Calculated properties

## BaOsGeO₆ (space group No. 163)
MACE-MPA-0 (machine-learned potential) results
G_VRH: 33.52 GPa
VRH-averaged elastic modulus E: 89.04 GPa
ω_max(Γ) of the simulation cell: 682.7 cm-1
energy difference ΔE with respect to the P312 ordered configuration: -1.843 meV per atom
Hill-averaged Poisson ratio: 0.328
longitudinal sound velocity v_l (polycrystalline): 4.665 km s⁻¹

## Cd₂CuC₁₀N₄O₈H₁₄Cl₄ (space group No. 2)
HSE results
Debye temperature Θ_D from the average sound velocity: 249.1 K

## ZrCrSb (space group No. 62), +1.6% [010] uniaxial strain
HSE results
magnetization M: 0.0 μB per atom

## Ba₃La₃LuO₉ (space group No. 146)
WC results
directionally averaged hole effective mass (harmonic mean): 1.475 m0

## Y2Mn3NiSi4 (space group P-4m2)
r²SCAN results
remark: doubtful
cell volume per atom: 16 Å^3/atom

## La₆GeAs₂ (space group No. 38)
HSE results
remark: doubtful: the cells may differ in a second way, such as a distortion that only some of them made, so their differences needn't come from the stated change
DOS within ~0.2 eV of E_F: 1.057 states/eV per atom

## CBr₃F₃Ge (space group No. 12), pressure: 4 GPa
ωB97X results
calculated smallest direct gap: 9.554 eV

## CuBeSe2 (space group I-42d)
r²SCAN results
DOS within ~0.2 eV of E_F: 0.678 states/eV per atom